DFT (r2SCAN) gives the BaGaO5Sb (110) surface in C2/c (terminated by O over Ba) a surface energy of 0.76 J/m².